DFT results

Hf2ZrGaN (Cmcm, no. 63); r2SCAN; modulus of elasticity in shear: 104 GPa; Young's modulus of elasticity: 258 GPa
Hf6NiGa2 (P-62m, no. 189); r2SCAN; total magnetic moment per atom: 0.00 μB per atom
GeTe (Pnma, no. 62); r2SCAN+rVV10; total magnetic moment per atom: 0.00 μB per atom
Fe5Al3 (Im-3m, no. 229); r2SCAN; inverse absorption coefficient α⁻¹ at 30.4 nm from time-dependent density functional theory: 28.3 nm; inverse absorption coefficient α⁻¹ at 58.4 nm from time-dependent density functional theory: 13.6 nm; 30.4 nm reflectivity calculated with time-dependent DFT: 0.47 %; 58.4 nm reflectivity calculated with time-dependent DFT: 11.6 %
Ba2SrCoV2F14 (C2/c, no. 15); r2SCAN+U; total magnetic moment per atom: 0.00 μB per atom
Th3OsTe2 (Pnma), (001) surface; r2SCAN; surface energy σ: 0.69 J/m2
ZnHfN2 (P3m1, no. 156); HSE06; calculated smallest valence-to-conduction band separation at the same k-point: 3.78 eV
NbAu (P4/nmm, no. 129); r2SCAN; r.m.s. velocity on the Fermi surface: 2.98 10⁵ m/s; plasma frequency along the a axis: 3.46 eV; plasma frequency along the b axis: 3.46 eV; c-axis plasma frequency: 2.54 eV
Ca2PBr (R-3m, no. 166), (0001) facet; r2SCAN+rVV10 (remark: may be polar); surface energy σ: 1.01 J/m2
Mg2NiNb2O8 (C2/c, no. 15), temperature: 300; Boltzmann equation in the hybrid HSE06 (remark: without scattering by spins); orientationally averaged κph at T = 300 K from the BTE with HSE06 force constants: 5.33 W/m-K; smallest principal value of the HSE06 BTE lattice thermal conductivity tensor at 300 K: 4.53 W/m-K; anisotropy factor κ_lat(max)/κ_lat(min) at T = 300 K from the BTE with the HSE06 hybrid functional: 1.44
CaGeN (P4/nmm); r2SCAN; total magnetic moment per atom: 0.00 μB per atom
KSnP (P63mc, no. 186); r2SCAN+rVV10; ρ_calc: 3.60 g/cm³; decomposition energy ΔEd (compound minus competing phases): -44 meV per atom; atomisation energy per atom: 3.10 eV atom⁻¹